Compound & Case & Functional & Remark & Result \\
\hline
isolated neutral Ni–Pd atom pair & lowest electronic state found, relative to the separated-atom limit & scalar-relativistic CCSD(T) & not checked against measurements & energy relative to the separated atoms at R = 0.3 Å 8178.5 eV; energy relative to the separated atoms at R = 0.35 Å 5494.0 eV; energy relative to the separated atoms at R = 0.4 Å 3809.3 eV; energy relative to the separated atoms at R = 0.45 Å 2732.2 eV; energy relative to the separated atoms at R = 0.5 Å 2003.7 eV; energy relative to the separated atoms at R = 0.6 Å 1045.4 eV \\
ZrO$_{2}$ in the tetragonal P42/nmc phase with 6.25% titanium substitution on the cation sublattice & lattice-matched to the polar phase's (001) plane under 0% biaxial strain, own minimum-energy orientation, cation disorder from a single Zr$_{30}$Ti$_{2}$O$_{64}$ SQS & r²SCAN+rVV10 & - & average Z*$_{Born}$(Ti) 5.19 e; average Z*$_{Born}$(Zr) 5.44 e; average Z*$_{Born}$(O) -2.71 e \\
SiBCN glass (H atomic fraction 8%, model stoichiometry Si$_{28}$B$_{24}$N$_{54}$C$_{8}$H$_{10}$) & one CO2 molecule, at the saddle point of the hop through one cell's limiting aperture, centered 2.43 Å from the closest atom of the undeformed glass, nearest contact O–H 1.92 Å & r²SCAN+rVV10 & the glass is a bond-switching model; for the intact gas, which may also react with the glass; the gas reacts beyond the saddle & QTAIM charge of the molecule -0.29 e; maximum bond length in the molecule 1.193 Å; greatest distance moved by any atom of the glass 0.21 Å; strain energy of the glass network 0.27 eV \\
an O vacancy in amorphous Ga-Zn oxide (Ga:Zn = 1:5) & 150-atom sample no. 6 & HSE06 + transition-state theory with r²SCAN prefactors & a learned potential made the glass; not checked against measurements; corrected for the glass's own relaxation & trap-limited defect diffusivity at 100 °C as log10(D in cm²/s), E$_{F}$ at the CBM, trapping in charge state 0 -18.7; trap-limited defect diffusivity at 200 °C as log10(D in cm²/s), E$_{F}$ at the CBM, trapping in charge state 0 -15.1; trap-limited defect diffusivity at 300 °C as log10(D in cm²/s), E$_{F}$ at the CBM, trapping in charge state 0 -12.7; trap-limited defect diffusivity at 400 °C as log10(D in cm²/s), E$_{F}$ at the CBM, trapping in charge state 0 -11.1 \\
F/O/Ru(0001) coadsorption system (7.9 F/nm² added to 1/4 ML of hcp-site O in a 2×2 pattern) & removal of one surface atom as RuOF4(g), surface unit cell of 1.01 nm² & r²SCAN+rVV10 & not checked against measurements; an upper bound & energy cost of removal at the easiest site found, with any ligands abstracted from the surface 8.05 eV \\
chlorine at the Σ9 (114)[1$\bar{1}$0] symmetric tilt grain boundary in fcc rhodium & solute coverage of one atom per 1.23 nm² & r²SCAN & only its sign was checked against measurements; the host has moments that may be an artifact; the fracture surfaces are metastable & Rice-Wang change in cleavage work per impurity atom (negative when embrittling), impurity left in place on cleavage -3.10 eV; areal change in separation energy caused by the solute, with no solute rearrangement to other sites on the fracture surface -0.41 J/m2 \\
amorphous In-Ga mixed oxide with a molar In-to-Ga ratio of 3:1 & O atom (bonded to 2 In and 1 Ga; 3.01 Å from the defect) at an O vacancy (charge +2; the missing O was bonded to 3 In and 1 Ga; nearest metals In at 2.4 Å, In at 2.4 Å, In at 2.7 Å, Ga at 3.0 Å and Ga at 3.5 Å) & HSE06 on r²SCAN geometries & such values missed their lab check; a learned potential made the glass; includes a lasting rearrangement of the glass & ¹⁷O QCC (C_Q) 5.48 MHz \\
amorphous Ga-Zn oxide (Ga:Zn = 1:1) & Ga atom (neighbours O at 1.83, 1.85 and 1.91 Å; H at 1.56 Å; nearest metal Zn at 2.85 Å; 1.56 Å from the defect) at interstitial H (charge -1; as H on metal; nearest metals Ga at 1.6 Å, Zn at 2.4 Å, Ga at 3.0 Å, Ga at 3.2 Å and Zn at 3.3 Å) & LAK ΔSCF on r²SCAN geometries & not checked against measurements; a learned potential made the glass; usually not the lowest form at this charge; without the cell's charged background, about 0.2 eV higher per unit of positive charge & ΔBE(Ga 2p) relative to the Ga mean in the defect-free film -0.39 eV \\